Calculated properties

## the gas-phase abstraction SiH(CH3)3 + H → SiH(CH2)(CH3)2 + H2
transition-state theory with Eckart tunneling on PW6B95-D3(BJ)//ωB97X-D3(BJ) results
log10 of the rate constant in cm³ molecule⁻¹ s⁻¹ (100 °C, high-pressure limit): -14.4
log10 of the rate constant in cm³ molecule⁻¹ s⁻¹ (200 °C, high-pressure limit): -13.6
log10 of the rate constant in cm³ molecule⁻¹ s⁻¹ (300 °C, high-pressure limit): -13.0
log10 of the rate constant in cm³ molecule⁻¹ s⁻¹ (400 °C, high-pressure limit): -12.6

## BHN(C(CH<sub>3</sub>)(NCH<sub>3</sub>))(CH<sub>3</sub>)* → BN(C(CH<sub>3</sub>)(NCH<sub>3</sub>))(CH<sub>3</sub>)* + H* on the Ni(111) surface
optB88-vdW//rev-vdW-DF2 results
remark: not checked against measurements
reaction energy (each species adsorbed separately): -0.38 eV

## bare bixbyite In2O3(111), ligand transfer O* + SOCl2 → O-SOCl* + Cl*, which hands Cl to a top In atom (originally bonded to 5 O), 1.78 nm² cell
r2SCAN+rVV10 results
remark: not checked against measurements; the barrier may be largely the molecule's release from another site; the ligand ends on another atom
activation barrier (from the adsorbed state): 0.64 eV
transition-state energy (relative to the separated reactants): -0.45 eV
reverse barrier: 2.19 eV

## Si–O bond cleavage in SiF<sub>3</sub>-OH by H2O in the aqueous phase, +3 explicit H2O, pure H2O, associative
ωB97M-V/SMD//B3LYP-D4 results
remark: this method missed its lab check; the change with temperature is unreliable
Gibbs energy barrier at 80 °C (largest rise from the reactants or any minimum reached first): 29.0 kJ/mol
log10 of the Eyring rate per bond in s⁻¹ (80 °C, in pure water): 8.6
Gibbs energy barrier at 160 °C (largest rise from the reactants or any minimum reached first): 41.5 kJ/mol
log10 of the Eyring rate per bond in s⁻¹ (160 °C, in pure water): 8.0

## Ge (germanium), sulfur at a substitutional site, total magnetic moment 1 μB for q = +1 and 0 μB for q = 0
DD-r2SCAN results
remark: it has rearranged away from the named sites; such values missed their lab check
relaxation energy (charge 0, from the geometry of charge +1): 0.05 eV

## gaseous SiClI3, name: chlorotriiodosilane
ωB97M-V//ωB97X-D3(BJ) results
vertical ionization energy: 9.58 eV

## Ru (0001), bare, reaction C5H14NSi* + H2 → SiMe3(NMe2) + H* at a full inhibitor layer of (dimethylamino)trimethylsilane (bound by SiMe3(NMe2) → SiC5H14N* + ½ H2; 1.9 per nm²), 1.57 nm² surface unit cell
RPBE//r2SCAN+rVV10 results
remark: r2SCAN+rVV10 missed its lab check on layers' densities and losses
reaction energy (from the separated reactants to the adsorbed products): -0.50 eV
reaction energy (from the separated reactants to the separated products): -1.48 eV
desorption energy of the gaseous product: -0.98 eV

## H-adsorbed Ir(111) (θ = 5.2 H/nm², initially adsorbate-free surface), surface unit cell of 0.76 nm²
r2SCAN+rVV10 results
mean Bader charge before the modification (surface Ir bonded to 1 H of the added atoms): -0.07 e
mean Bader charge after the modification (surface Ir bonded to 1 H of the added atoms): -0.01 e
mean length of the intact back bonds to Ir before the modification (surface Ir bonded to 1 H of the added atoms): 2.699 Å
mean length of the intact back bonds to Ir after the modification (surface Ir bonded to 1 H of the added atoms): 2.721 Å

## Al-doped polar orthorhombic ZrO<sub>2</sub> (Pca2₁) with Al on 6.25% of cation sites and charge-compensating vacancies on 1.56% of O sites, epitaxial constraint: polar phase (111), biaxial strain +1%, orientation of lowest energy for this phase, 1 SQS, Zr<sub>30</sub>Al<sub>2</sub>O<sub>63</sub>
r2SCAN results
remark: not checked against measurements
energy relative to the polar Pca21 film: 0.0 meV per formula unit

## amorphous In-Ga-Zn-O (In:Ga:Zn = 1:3:2), O atom (of a hydroxyl; neighbours Zn at 2.03 Å (which has 5 O), In at 2.11 Å (6 O), Zn at 2.23 Å (6 O); H at 0.967 Å; 0.97 Å from the defect) at interstitial H (charge +1; as a hydroxyl; nearest metals Zn at 2.4 Å, In at 2.4 Å, Zn at 2.5 Å, Zn at 2.7 Å and Zn at 2.7 Å)
r2SCAN results
remark: not checked against measurements; a learned potential made the glass; without the cell's charged background, about 0.2 eV higher per unit of positive charge; with the core hole its sign may differ
initial-state O 1s binding-energy shift (relative to its element's mean in the defect-free film): 0.78 eV
initial-state O 1s binding-energy shift (relative to the same atom without the defect): 1.49 eV

## gaseous Rh(EtCp)2⁻, anion of: bis(ethylcyclopentadienyl)rhodium
ωB97M-V//ωB97X-D3(BJ) results
remark: a ground state's spin is unsure
ground-state spin multiplicity: 3

## SiHCl<sub>3</sub> adsorbate on Ni-terminated δ-Ni<sub>2</sub>Si(100) (lattice axes b < a < c)
r2SCAN+rVV10//rev-vdW-DF2 results
remark: the same calculation in rev-vdW-DF2 missed its lab check on binding energies; some starts fell apart, so it may be short-lived
harmonic free energy of adsorption at 10 Pa (200 °C): -0.57 eV
harmonic free energy of adsorption at 10 Pa (300 °C): -0.32 eV
harmonic free energy of adsorption at 10 Pa (400 °C): -0.07 eV